Formula, Symmetry, Case, Functional, Remark, Isotropic hyperfine interaction with the ²⁹Si nucleus [MHz], b(²⁹Si) (A∥ = a + 2b) [MHz]
3C-carborundum, F-43m, "Mn dopant on a Si site, 3C polytype, charge 0, spin 3/2, about Cs symmetry, nucleus: Si with 4 C at 1.88 to 1.89 Å, 3.09 Å from the atom with the most spin, mean of 2 alike, the lower in isotropic coupling's size of 2 such", PBEsol on HSE06 geometries, the isotropic part lacks core polarization, -9.39, -0.76
β-trisilicon tetranitride, -, "Tc dopant on a Si site, charge -2, spin 1/2, about C1 symmetry, nucleus: Si with 4 N at 1.65 to 1.77 Å, 3.06 Å from the atom with the most spin", PBEsol on HSE06 geometries, the isotropic part lacks core polarization, -50.4, -1.80
diamond cubic elemental silicon, -, "F in an interstitial position complexed with a substitutional S dopant, charge 0, spin 1/2, about Cs symmetry, nucleus: Si with 1 S at 2.31 Å and 3 Si at 2.33 to 2.36 Å, 3.96 Å from the atom with the most spin", PBEsol on HSE06 geometries, probably depends on the cell's size; sensitive to the k-mesh; the isotropic part lacks core polarization, -4.68, -4.62
zinc blende indium monophosphide, F-43m, "Si dopant on an In site complexed with an O dopant on a P site, charge +1, spin 1/2, about Cs symmetry, nucleus: Si with 1 O at 1.62 Å and 3 P at 2.30 to 2.37 Å, part of the defect, 4.22 Å from the atom with the most spin", r2SCAN on HSE06 geometries, this charge is never the stable one; the isotropic part lacks core polarization, -15.5, -2.18
sinoite (disilicon dinitride oxide), -, "Ni dopant on a Si site, charge +1, spin 5/2, about C1 symmetry, nucleus: Si with 1 O at 1.61 Å and 3 N at 1.70 to 1.75 Å, 3.06 Å from the atom with the most spin", hybrid DFT (HSE06), the isotropic part lacks core polarization, 4.15, -0.27
zircon (ZrSiO₄), -, "Al dopant on a Si site, charge 0, spin 1/2, about Cs symmetry, nucleus: Si with 4 O at 1.62 to 1.63 Å, 3.3 Å from the atom with the most spin", DD-PBE0 on HSE06 geometries, "a lower, rearranged state exists; the isotropic part lacks core polarization", 1.42, -0.33
zinc blende Si₀.₅Ge₀.₅, -, "Pd dopant on a Si site, an ordered alloy, charge -1, spin 1/2, about C1 symmetry, nucleus: Si with 4 Ge at 2.40 to 2.41 Å, 3.79 Å from the atom with the most spin", hybrid DFT (HSE06), "not the lowest state that a search found; the ground state is unsure; sensitive to the k-mesh; rough, as it's sensitive to the k-mesh; the isotropic part lacks core polarization", -37.2, -4.35
zircon-type hafnium(IV) silicate, -, "Sn dopant on a Hf site, charge +1, spin 1/2, about C1 symmetry, nucleus: Si with 4 O at 1.61 to 1.66 Å, 2.94 Å from the atom with the most spin", PBEsol on HSE06 geometries, the isotropic part lacks core polarization, 10.6, -0.44